{"formula": "Bi1 Na1 S1 Se1", "sg": "R3m", "xc": "r2SCAN+rVV10", "average volume per atom [Å3/atom]": 24.9}
{"formula": "TaAl2 intermetallic", "sg": "Pnma", "xc": "DFT-r2SCAN", "reflectivity at 450 nm [%]": 53, "reflectivity at 550 nm [%]": 51, "reflectivity at 633 nm [%]": 54, "reflectivity at 650 nm [%]": 54}
{"formula": "magnesium iridium boride (MgIrB4)", "sg": "Pbam", "xc": "DFT-r2SCAN", "maximum ρλ over the transport axes [×10⁻¹⁶ Ω m²]": 49.8}
{"formula": "Fr3KF4", "sg": "Cmmm", "xc": "DFT-r2SCAN", "E_hull [meV per atom]": 36, "theoretical density [g/cm3]": 6.08, "formation energy E_f calculated with spin–orbit coupling (SOC) [eV atom⁻¹]": -2.771}